First-principles data

DFT (r2SCAN) gives a Si dangling bond (backed by one Ge, one O and one Si) near the interface of HfO2/SiO2 on Si0.75Ge0.25(001) strained to Si (0.6 Å into the Si0.75Ge0.25 from interface 1, the upper (001) face of Si0.75Ge0.25 against SiO2, total charge 0, reaction: Si-H + H2S → Si-SH + H2) (remark: one path at one site in one model; an end point may not be fully relaxed; the products have a lower arrangement; not checked against measurements) an E_final − [E(isolated neutral passivated site) + E(H2S, gas)] of 0.28 eV.